Formula; System; Theory; Remark; a lattice parameter [Å]; Cell length c [Å]
Sr-substituted ZnO in the layered hexagonal phase, kept flat, with Sr at 16.7% cation-site occupancy; σ = 0, single SQS configuration, Zn40Sr8O48; r2SCAN+rVV10; not checked against measurements; 3.520; 4.639
boron-doped wurtzite GaN (8.33% of cation sites); (0001) layer biaxially strained by +1%, one Ga44B4N48 quasirandom cell, no configurational averaging; r2SCAN+rVV10; not checked against measurements; 3.156; 5.068